DFT results

With r²SCAN+rVV10, we obtain for Bi3Sn in Pmm2 an average volume of tin atoms by Bader partitioning of 30.7 Å^3 and an average volume of bismuth atoms by Bader partitioning of 34.2 Å^3.
With r²SCAN+rVV10, we obtain for Tl3Sc3PaSe8 in R-3m a cell volume per atom of 27.9 Å3/atom.
With HSE06 hybrid DFT, we obtain for BaMnF5 in P212121 a largest magnitude of the magnetisation integrated over one Mn-centred atomic sphere of 3.27 μB.
Calculations on La2NiCu in Amm2 with r2SCAN meta-GGA yield an imaginary part of the interband dielectric function at 3 eV of 11 and an imaginary part of the interband dielectric function at 5 eV of 5.6.